Ga2Te5 (I4/m), Mo on the Ga site (MoGa), 1 in 8 | LDA (remark: doubtful: it includes the strain energy of another functional's geometry) | substitution energy 2.9 eV
Li4Ca2MgSi2N6 (C2/m), As on the N site (AsN) (7-fold site), 16.7% As | HSE | calculated widest gap near the Fermi level 3.278 eV | calculated gap between filled and empty levels 3.278 eV
WSnS4 (Pmmn), sheet, 2 layers | rVV10 | density of states within about 0.2 eV of the Fermi level 0.359 states/eV per atom
HfSn2S6 (P-31m) | PET-OMAD-S+D3(BJ) (machine-learned potential) | formation energy -0.9 eV/atom
Rb5CoTeO2 (P4/mmm), neutral Rb vacancy (10-fold site), 36-atom cell | LDA | net spin moment of the cell 8.999 μB | largest spin moment on one atom 1.844 μB
Ca3Pd2Au7 (100) surface (C2/m), 9.0 Å film | HSE | density of states within about 0.2 eV of the Fermi level 0.263 states/eV per atom
FeCoNi8 (P4/m) | GGA-PBEsol | density of states within about 0.4 eV of the Fermi level 1.228 states/eV per atom | spin polarisation near the Fermi level -60.06 % | shear modulus (Hill average) 109.6 GPa | Young's modulus (Hill average) 283.6 GPa | highest zone-centre vibration of the computed cell 287.7 cm⁻¹ | largest spin moment on one atom 2.724 μB
Y2ScInN4 (Pmm2) | r²SCAN | lattice constant a 3.352 Å | lattice constant b 4.794 Å | lattice constant c 6.648 Å